First-principles data

| Formula | Symmetry | Functional | Computed DD-RSH-CAM direct–fundamental gap difference E_g,dir − E_g [eV] |
|---|---|---|---|
| Tl2SeCl6 | Fm-3m | DD-RSH-CAM with spin-orbit coupling | 0.24 |
| olivine-type Mg2SiS4 | - | DD-RSH-CAM | 0.00 |
| LiBH4 | Cc | DD-RSH-CAM | 0.66 |
| Pb2ZnF6 | Fmm2 | DD-RSH-CAM with spin-orbit coupling | 0.08 |
| ZnAl2SnN4 | I-4 | DD-RSH-CAM with spin-orbit coupling | 0.00 |
| Ra2CaI6 | P-62m | DD-RSH-CAM with spin-orbit coupling | 0.00 |
| BaSc2ZrSe6 | R-3 | DD-RSH-CAM with spin-orbit coupling | 0.73 |
| β-NaFeO2-type MgSiN2 | - | DD-RSH-CAM | 0.46 |
| NaBaAs | P63/mmc | DD-RSH-CAM with spin-orbit coupling | 0.24 |
| TlPbI3 | Cmcm | DD-RSH-CAM with spin-orbit coupling | 0.00 |
| Ba(N3)2 | I422 | DD-RSH-CAM with spin-orbit coupling | 0.08 |
| Sr3P2N3 | Cmce | DD-RSH-CAM with spin-orbit coupling | 0.28 |
| CaPbCdCl6 | P-6 | DD-RSH-CAM with spin-orbit coupling | 0.07 |
| BaCd2P2 | P-3m1 | DD-RSH-CAM with spin-orbit coupling | 0.00 |
| CaLu2O4 | Fd-3m | DD-RSH-CAM with spin-orbit coupling | 0.09 |
| NaGeB3 | Cm | DD-RSH-CAM with spin-orbit coupling | 0.38 |